Task: estimate the r²SCAN result for Ba12CaAu6 (space group Im-3).
Answer: electric field gradient (EFG) Vzz at gold nuclei 19.8 ×10²¹ V/m²

Task: estimate the r²SCAN result for orthorhombic Pd₂AuGa (space group Fmmm).
Answer: electric field gradient (EFG) Vzz at gold nuclei -15.4 ×10²¹ V/m², Au-site field-gradient asymmetry parameter 0.04, magnitude of CQ(Au) 203 MHz and highest Au NQR frequency 102 MHz

Task: estimate the r²SCAN result for orthorhombic CaNiAu (space group Imma).
Answer: electric field gradient (EFG) Vzz at gold nuclei -29.7 ×10²¹ V/m², Au-site field-gradient asymmetry parameter 0.00, magnitude of CQ(Au) 393 MHz and highest Au NQR frequency 197 MHz

Task: estimate the r²SCAN result for monoclinic Ba₂Ag₂Au (space group C2/m).
Answer: electric field gradient (EFG) Vzz at gold nuclei 23.1 ×10²¹ V/m², Au-site field-gradient asymmetry parameter 0.18, magnitude of CQ(Au) 305 MHz and highest Au NQR frequency 153 MHz

Task: estimate the r²SCAN result for rhombohedral CaIrO₃ (space group R-3).
Answer: electric field gradient (EFG) Vzz at iridium nuclei -8.62 ×10²¹ V/m² and Ir-site field-gradient asymmetry parameter 0.00

Q: What does r²SCAN give for tetragonal Au₂ZrGa (space group I4/mmm)?
A: The electric field gradient (EFG) Vzz at gold nuclei is -1.27 ×10²¹ V/m², the Au-site field-gradient asymmetry parameter is 0.00, the magnitude of CQ(Au) is 16.8 MHz and the highest Au NQR frequency is 8.41 MHz.

Q: What does r²SCAN give for triclinic Pd₄Ag₇Au (space group P-1)?
A: The electric field gradient (EFG) Vzz at gold nuclei is -7.98 ×10²¹ V/m², the Au-site field-gradient asymmetry parameter is 0.06, the magnitude of CQ(Au) is 105 MHz and the highest Au NQR frequency is 52.8 MHz.

Task: estimate the r2SCAN+rVV10 result for orthorhombic ordered Cs₀.₅Rb₀.₅AuSe (space group Amm2).
Answer: electric field gradient (EFG) Vzz at gold nuclei -49.2 ×10²¹ V/m², Au-site field-gradient asymmetry parameter 0.12, magnitude of CQ(Au) 651 MHz and highest Au NQR frequency 326 MHz

Q: What does r²SCAN give for monoclinic La₃IrGa₃ (space group C2/m)?
A: The electric field gradient (EFG) Vzz at iridium nuclei is 22.3 ×10²¹ V/m², the Ir-site field-gradient asymmetry parameter is 0.41, the magnitude of CQ(Ir) is 440 MHz and the highest Ir NQR frequency is 226 MHz.

Q: What does r²SCAN give for Li2PtGa2 (space group R-3m)?
A: The electric field gradient (EFG) Vzz at platinum nuclei is 5.95 ×10²¹ V/m² and the Pt-site field-gradient asymmetry parameter is 0.00.

Task: estimate the r²SCAN result for Zr2IrAs (space group P21/m).
Answer: electric field gradient (EFG) Vzz at iridium nuclei -16.2 ×10²¹ V/m², Ir-site field-gradient asymmetry parameter 0.70, magnitude of CQ(Ir) 319 MHz and highest Ir NQR frequency 172 MHz

Task: estimate the r2SCAN+rVV10 result for monoclinic Y₆IrTe₅ (space group C2/m).
Answer: electric field gradient (EFG) Vzz at iridium nuclei 12.5 ×10²¹ V/m², Ir-site field-gradient asymmetry parameter 0.04, magnitude of CQ(Ir) 247 MHz and highest Ir NQR frequency 123 MHz

Q: What does r²SCAN give for tetragonal Zr₅Ru₄Au (space group P4/mmm)?
A: The electric field gradient (EFG) Vzz at gold nuclei is 2.24 ×10²¹ V/m², the Au-site field-gradient asymmetry parameter is 0.00, the magnitude of CQ(Au) is 29.6 MHz and the highest Au NQR frequency is 14.8 MHz.

Task: estimate the r²SCAN result for hexagonal ordered Hf₀.₅Zr₀.₅AuGa (space group P-6m2).
Answer: electric field gradient (EFG) Vzz at gold nuclei 7.81 ×10²¹ V/m², Au-site field-gradient asymmetry parameter 0.00, magnitude of CQ(Au) 103 MHz and highest Au NQR frequency 51.6 MHz

Q: What does r2SCAN+rVV10 give for hexagonal SrPt₃Bi₃ (space group P6₃/m)?
A: The electric field gradient (EFG) Vzz at platinum nuclei is 23.9 ×10²¹ V/m² and the Pt-site field-gradient asymmetry parameter is 0.70.

Q: What does r²SCAN give for tetragonal TaAu₂Zn (space group P4/mmm)?
A: The electric field gradient (EFG) Vzz at gold nuclei is -2.29 ×10²¹ V/m² and the Au-site field-gradient asymmetry parameter is 0.00.

Task: estimate the r2SCAN+U+rVV10 result for ZnMn3O10 (space group P-1).
Answer: electric field gradient (EFG) Vzz at zinc nuclei 13.7 ×10²¹ V/m², Zn-site field-gradient asymmetry parameter 0.04, magnitude of CQ(Zn) 40.5 MHz and highest Zn NQR frequency 12.1 MHz

Task: estimate the r²SCAN result for orthorhombic Y₂CoAuAl₄ (space group Amm2).
Answer: electric field gradient (EFG) Vzz at gold nuclei 15.4 ×10²¹ V/m² and Au-site field-gradient asymmetry parameter 0.30

Q: What does r²SCAN give for cubic IrO₂ (space group Pa-3)?
A: The electric field gradient (EFG) Vzz at iridium nuclei is -5.28 ×10²¹ V/m², the Ir-site field-gradient asymmetry parameter is 0.00, the magnitude of CQ(Ir) is 104 MHz and the highest Ir NQR frequency is 52.1 MHz.

Task: estimate the r²SCAN result for orthorhombic Mg₂Ir₂Si (space group Immm).
Answer: electric field gradient (EFG) Vzz at iridium nuclei -40.5 ×10²¹ V/m² and Ir-site field-gradient asymmetry parameter 0.09

Task: estimate the r²SCAN result for Ti2PtZn (space group I4/mmm).
Answer: electric field gradient (EFG) Vzz at platinum nuclei -27.3 ×10²¹ V/m² and Pt-site field-gradient asymmetry parameter 0.00

Q: What does r²SCAN give for monoclinic La₂YGe₂ (space group C2/m)?
A: The electric field gradient (EFG) Vzz at yttrium nuclei is -4.81 ×10²¹ V/m² and the Y-site field-gradient asymmetry parameter is 0.25.

Q: What does r2SCAN+rVV10 give for trigonal CsHgRhCl₆ (space group P312)?
A: The electric field gradient (EFG) Vzz at mercury nuclei is 8.69 ×10²¹ V/m² and the Hg-site field-gradient asymmetry parameter is 0.00.

Q: What does r²SCAN give for PtZn2 (space group Cmcm)?
A: The electric field gradient (EFG) Vzz at platinum nuclei is -9.54 ×10²¹ V/m² and the Pt-site field-gradient asymmetry parameter is 0.52.